GGA-PBEsol run on Al4CuIrBa2 (Amm2) finished: formation enthalpy = -0.41 eV/atom
PET-OMAD-S (machine-learned potential) run on Cs2CaPbBr6 (Fm-3m) finished: formation enthalpy = -1.74 eV/atom
HSE run on AgCu2AsSO3 (Cm) (remark: doubtful: it includes the strain energy of another functional's geometry) finished: formation enthalpy = -0.62 eV/atom
GAM run on Ca6SiGe5 (C2) finished: formation enthalpy = -0.25 eV/atom
RPA@PBEsol run on RuRhCo (P3m1) (remark: doubtful: it includes the strain energy of another functional's geometry) finished: formation enthalpy = 0.03 eV/atom
rev-vdW-DF2 run on Zn2Ir2TiHfMg2 (P-4m2) finished: formation enthalpy = -0.48 eV/atom
optB88-vdW run on UNi4Sn (F-43m) (remark: doubtful) finished: formation enthalpy = -0.24 eV/atom
HSE run on CsAcTe2 (P63/mmc) finished: formation enthalpy = -1.73 eV/atom
MS-B86bl run on AuBa2N (R3m) finished: formation enthalpy = -0.49 eV/atom
HSE run on Cu3Hg5 (P4/mmm) (remark: doubtful: it relaxed to a cell whose proportions differ from the given one's by over 8%) finished: formation enthalpy = 0.09 eV/atom
HSE run on La4Sn2O (I4/mmm) (remark: doubtful: it includes the strain energy of another functional's geometry) finished: formation enthalpy = -1.46 eV/atom
GGA-PBEsol run on InB3N4 (Amm2) finished: formation enthalpy = -0.40 eV/atom
MACE-MPA-0+D3(BJ) (machine-learned potential) run on TiZrHfSiS8 (I-4) finished: formation enthalpy = -1.23 eV/atom
SevenNet-0 (machine-learned potential) run on U2NBiS2 (P-4m2) finished: formation enthalpy = -0.66 eV/atom
MACE-MPA-0 (machine-learned potential) run on Ti3HfO8 (C2/m) finished: formation enthalpy = -3.30 eV/atom
r²SCAN run on hexagonal Co3N, moments aligned ferromagnetically (remark: doubtful) finished: formation enthalpy = 0.13 eV/atom